Task: estimate the r2SCAN+rVV10 shifted to the HSE06 gap result for Dy3NdK4Te8 (R-3m).
Answer: ordinary-ray index of refraction at a wavelength of 589 nm 2.94 and nc(589 nm) 2.60

Task: estimate the r2SCAN meta-GGA result for Nb11W5 (Pm-3m).
Answer: shear modulus of elasticity 40.8 GPa, Young's modulus 115 GPa, negative ratio of transverse to axial strain 0.41, density 11.7 g cm⁻³, bulk modulus (K) 214 GPa and elastic anisotropy (universal index) 1.3

Task: estimate the r2SCAN shifted to the HSE06 gap + SOC result for Rb2IBr (R-3m).
Answer: long-wavelength refractive index 1.66, electronic dielectric constant 2.75, refractive index at a wavelength of 589 nm 1.69, long-wavelength birefringence 0.003, refractive-index anisotropy at 589 nm 0.003 and Abbe number Vd 30

Task: estimate the r2SCAN meta-GGA result for Pa2MnSe6 (P21/c).
Answer: opposite-spin valence band edge below the VBM 0.24 eV and energy separation between the spin-up and spin-down conduction band minima 0.05 eV

Q: What does r2SCAN meta-GGA give for FeMnV6 (P4/mmm)?
A: The magnetic moment on the manganese atom is 1.80 μB and the magnetic moment on the iron atom is 1.81 μB.

Task: estimate the HSE06 hybrid DFT result for BiAgFr2Cl6 (Fm-3m).
Answer: calculated VBM–CBM gap 2.8 eV

Q: What does r2SCAN meta-GGA give for U2NaCsO7 (P4/mmm)?
A: The calculated SOC-corrected minimum direct gap is 1.61 eV.

Task: estimate the r2SCAN+rVV10 result for NiTaSe5 (Cmcm).
Answer: E_f -0.6 eV per atom

Q: What does r2SCAN+U give for Tl2HgNpBr6 (R3)?
A: The magnetic moment per atom is 0.3 μB per atom.

Q: What does r2SCAN+U give for FeLuSr2O6 (Fm-3m)?
A: The average volume per atom is 13 Å³ per atom.

Q: What does r2SCAN meta-GGA give for MnPt5 (C2/m)?
A: The partial DOS of Mn 3d states at EF per eV and Mn atom is 0.24 and the partial DOS of Pt 5d states at EF per eV and Pt atom is 1.15.

Task: estimate the r2SCAN meta-GGA result for PtRhV (Cmcm).
Answer: shortest V–Rh bond length 2.57 Å and shortest V–Pt bond length 2.70 Å